Simulation summary

With DFT-r2SCAN, we obtain for Ge migration by the interstitial mechanism in TaC [Fm-3m] (remark: not checked against measurements) a migration barrier in all three dimensions of 3.45 eV, a highest saddle-point energy along the Ge diffusion path relative to bulk Ge of 12.69 eV, a true interstitial energy above the ground-state configuration on a host lattice site of 1.22 eV and a diffusion barrier between interstitial sites, excluding paths that rest on a host atom's site of 2.23 eV.
With DFT-PBEsol, we obtain for planar-constrained hexagonal h-Al0.83Sc0.17N with 33.3% of the cations replaced by Ga (fully relaxed Al24Ga16Sc8N48 supercell, one special quasi-random structure) (remark: not checked against measurements) an energy relative to the wurtzite phase of 216.1 meV per formula unit.
Calculations on BuSH adsorbed on dried amorphous SiO2, with strained, exposed Si and 1.4 free OH per nm² (intact molecule, surface coverage 0.69 nm^-2) with r2SCAN+rVV10 (remark: one small patch, and a learned potential made the glass; the surface is metastable, as it has a lower form) yield a shortest bond from adsorbate S to surface Si of 2.34 Å.
With r2SCAN with HSE06 band edges, we obtain for a Cr-for-Hf substitution (CrHf) in hafnia [Pca21] (remark: less sure for a partly filled d or f shell; the host's gap may be too narrow; this method missed its lab check) a charge-state transition level (−/2−) referenced to the VBM of 4.48 eV and a charge-state transition level (−/2−) under the CBM of 1.61 eV.